Simulation summary

Calculations on a C atom (bonded to 2 O and C) of intact adsorbed acetic acid on AlN(0001) with 3/4 ML of F (1 ML = one per top-layer Al atom) (areal coverage of 1.00 per square nanometer) with PBEsol ΔSCF on r2SCAN+rVV10 geometries (remark: its lab check passed, but had no case like this; the slab has an unscreened polarization field; the slab's own field lowers the top's lines by roughly 0.55 eV against the substrate's; a bond of the surface opens; less sure, as electrons probably drifted into a level that the hole pulls down) yield a core-level C 1s binding energy (from the vacuum level of the adsorbate-free surface, calibrated to one measured line) of 296.35 eV. Calculations on polar orthorhombic (Pca21) HfO2 with Sn on 6.25% of the cation sites ((111) film at -2% biaxial strain, one quasi-random Hf30Sn2O64 cell, uniform polarization reversal with oxygen crossing the cation planes, through Pbcm) with LDA (remark: not checked against measurements) yield a switching barrier of 140.7 meV per formula unit, an energy of the reversed state relative to the start, with the dopants left in place of -3.1 meV per formula unit and a spontaneous polarization (half the charge switched along c) of 66.8 μC/cm². With harmonic transition-state theory on r2SCAN+rVV10//rev-vdW-DF2, we obtain for the reaction CH3N(C)CH(O)CHN(C)CH3* → CH3N(C)CHCHO* + CH3NC* on Co(0001) (remark: the same calculation in rev-vdW-DF2 missed its lab check on barriers) a log10 of the forward rate constant in s⁻¹ (200 °C) of 13.0, a log10 of the forward rate constant in s⁻¹ (300 °C) of 13.1, a log10 of the forward rate constant in s⁻¹ (400 °C) of 13.1 and a log10 of the backward rate constant in s⁻¹ (300 °C, per site at unit coverages) of 5.4. With r2SCAN on r2SCAN+rVV10 geometries, we obtain for bromine-doped 2H-MoTe₂ (P63/mmc) at a doping concentration of 1.6×10²¹ cm⁻³ (6.25% of Te sites) (3D bulk layered phase, charge-neutral ordered dopants, undoped r2SCAN+rVV10 cell, dopant site with only a mirror plane (m), no spin-orbit) (remark: not checked against measurements; another form is close in energy, and other methods may prefer it; its carriers are neither clearly free nor bound) an energy of the conduction valley at K relative to the band edge (undoped host) of 0.139 eV, a depth of the valence valley at K below the valence band edge (undoped host) of 0.071 eV and a change on doping in the depth of the valence valley at K below the valence band edge of -0.054 eV. Calculations on the reaction NiCp2* → Ni(cyclo[CCHCHCHCH])(Cp)* + H* on Ni/Si-terminated NiSi(111) precovered with 7.8 Ni per nm² (1.54 nm² cell) with rev-vdW-DF2 (remark: the barrier may be far too high, as the path may not begin at the reactant's lowest pose) yield a C-H distance in the transition state (breaking bond) of 1.61 Å, a magnitude of the transition state's imaginary frequency (rigid slab) of 677 cm-1, a net Bader charge on the adsorbate in the transition state of -0.60 e and a zero-point correction to the forward barrier of -0.16 eV. With ωB97M-V/C-PCM//B3LYP-D4, we obtain for the F⁻-induced scission of the Sn–O bond of SnF₃-OSi(OH)₃ (a model cluster for Sn silicate) in water (3 additional explicit water molecules, 1 M etchant, pathway in which the metal first binds the incoming group) (remark: this method missed its lab check; the change with temperature is unreliable; rough, as its top isn't a saddle; the metal has fewer neighbors than in many solids, so may react far more easily than its film; the metal may hold too few waters; ωB97M-V's barriers on metals are below measured ones; forms with a further bridge, which can be much lower, were left out) a log10 of the Eyring rate per bond in s⁻¹ (80 °C, 1 mol/L of etchant) of 2.1. With r2SCAN ΔSCF, we obtain for titanium at the silicon position adjacent to scandium at the silicon position in 4H-CSi [P6₃mc] (4H polytype, charge -1, on the Si site with 4 C at 1.88 to 1.89 Å, atom: Ti with 4 C at 1.92 to 2.03 Å, part of the defect) (remark: such values missed their lab check, which had only other elements) a core-level Ti 2p binding-energy shift (relative to Ti on Si's site at charge 0) of -0.64 eV, an initial-state part of the Ti 2p shift (relative to Ti on Si's site at charge 0) of -0.67 eV and a final-state (screening) part of the Ti 2p shift (relative to Ti on Si's site at charge 0) of 0.03 eV. With ωB97X-D3(BJ), we obtain for the gas-phase oxidative addition Pt(CH3)2(cod) + Cl2 → Pt(CH3)2(cod)Cl2 (cod: 1,5-cyclooctadiene) (remark: a species has a lower, rearranged form; a species has a lower isomer) a Hirshfeld charge on the Pt in the product of 0.54 e.